hexagonal Ti4ZnSnN2 (space group P-6m2, No. 187) was studied in DFT (r2SCAN), where its colour CIELAB (L*) equals 78, its colour CIELAB (a*) equals 1, its colour CIELAB (b*) equals 4 and its colour CIELAB (C*) equals 4.
trigonal Na3CrCl6 (space group P-31c, No. 163) was studied in r²SCAN+U, where its net magnetic moment equals 0.30 μB/atom.
ScCoPdGa (space group F-43m) was studied in DFT (r2SCAN), where its mean Bader basin volume (Sc) equals 9.8 Å³, its mean Bader basin volume (Co) equals 15.0 Å³, its mean Bader basin volume (Pd) equals 19.7 Å³ and its mean Bader basin volume (Ga) equals 14.9 Å³.
tetragonal U2SbO2 (space group I4/mmm, No. 139) was studied in DFT (r2SCAN), where its wavelength (dip in reflectance) equals 480 nm and its reflectance (dip in reflectance) equals 28 %.
trigonal CsLiPtCl6 (space group P312, No. 149) was studied in r²SCAN+rVV10 shifted to the HSE06 gap, where its refractive index at 589 nm (across c) equals 1.91 and its refractive index at 589 nm (along c) equals 1.88.
Within DFT (r2SCAN), CrNi6Zn (space group P4/mmm) is found to have a mean field temperature of 480 K, a Curie Weiss temperature of 480 K and a magnon bandwidth of 176 meV.
Zn7Ga5 (space group C2/m) was studied in DFT (r2SCAN), where its shear modulus equals 18.0 GPa, its Young's modulus equals 49.7 GPa, its Poisson ratio equals 0.38, its density equals 7.03 g/cm³, its hydrostatic bulk modulus equals 68.5 GPa and its universal anisotropy index equals 2.1.
Na3Cl (space group P4/mmm) was studied in r²SCAN+rVV10, where its plasma frequency equals 3.97 eV, its rms Fermi velocity equals 8.00 ×10⁵ m/s, its resistivity times mean free path equals 25.5 ×10⁻¹⁶ Ω m², its lowest plasma frequency equals 1.45 eV, its highest plasma frequency equals 4.75 eV and its resistivity times mean free path along best axis equals 18.0 ×10⁻¹⁶ Ω m².
monoclinic TaTe3 (space group P21/m, No. 11) was studied in r²SCAN+rVV10, where its volume equals 27.6 Å³/atom.
Within DFT (r2SCAN), tetragonal Ag3CrS4 (space group I-42m, No. 121) is found to have a site moments (Cr) of 1.45 μB and a site moments (S) of -0.09 μB.
Rb2Pt3USe6 (space group Fmmm) was studied in r²SCAN+rVV10, where its band centre from the valence band top (filled shells, U 5f) equals -0.76 eV, its electrons per atom (filled shells, Se 4p) equals 4.5 and its band centre from the valence band top (filled shells, Se 4p) equals -3.29 eV.
monoclinic Ta4WSe10 (space group Cm, No. 8) was studied in r²SCAN+rVV10, where its mean Bader basin volume (Ta) equals 13.7 Å³, its mean Bader basin volume (W) equals 15.2 Å³ and its mean Bader basin volume (Se) equals 25.8 Å³.